{"compound": "MnS2", "space_group": "Pa-3", "system": "(001) surface, 11.0 Å film", "method": "PBE", "work function [eV]": 4.9}
{"compound": "C40 chromium disilicide(0001)", "system": "10.5 Å thick film", "method": "optB86b-vdW", "surface energy [J/m²]": 2.2}
{"compound": "HfZrSn₂O₈", "space_group": "P222, #16", "method": "PBE", "density [g/cm³]": 7.623, "mean distance to the nearest neighbour [Å]": 2.044, "lattice constant a [Å]": 5.080, "lattice constant b [Å]": 5.164, "lattice constant c [Å]": 5.275, "mean distance from Zr to its 4 nearest neighbours [Å]": 2.170}
{"compound": "AlBN2", "space_group": "R3m", "system": "(11-20) surface, 8.5 Å film", "method": "r2SCAN", "electron affinity [eV]": 2.2}
{"compound": "RuAl₂", "space_group": "I4/mmm, #139", "system": "ε_biaxial = -0.5%, strain plane (001)", "method": "PBEsol", "lattice constant a [Å]": 3.111, "lattice constant c [Å]": 8.463}
{"compound": "2H-lanthanum dibromide", "method": "PBEsol", "density of states within about 0.2 eV of the Fermi level [states/eV per atom]": 1.451}
{"compound": "VRuSi", "space_group": "F-43m", "system": "(110) surface, 10.0 Å film", "method": "PBEsol", "mean distance to the nearest neighbour [Å]": 2.387, "distance between the film's outermost nuclei [Å]": 8.040, "shortest distance between two atoms [Å]": 2.327}
{"compound": "Mg₂SiGeO₆", "space_group": "R3, #146", "method": "PBEsol", "mean electron mass [electron masses]": 0.38}
{"compound": "ordered Ge₁.₅Si₁.₅N₄", "space_group": "R3̄m, #166", "method": "MACE-MPA-0 (machine-learned potential)", "volume [Å³ per atom]": 9}
{"compound": "Mo₃ReTe₈", "space_group": "Pmm2, #25", "system": "V_Te⁰ (site 4 of 4), cell size N_atoms = 24", "method": "r2SCAN+rVV10", "density of states within about 0.4 eV of the Fermi level [states/eV per atom]": 0.348}
{"compound": "Ba3NP", "space_group": "Pm-3m", "method": "PET-OMAD-S+D3(BJ) (machine-learned potential)", "highest zone-centre vibration of the computed cell [cm⁻¹]": 429.2}
{"compound": "YbC₆", "space_group": "P6₃/mmc, #194", "system": "Nᵢ⁰, in the carbon-rich limit, using a cell of 56 atoms", "method": "PBEsol", "remark": "doubtful", "defect formation energy [eV]": 0.3}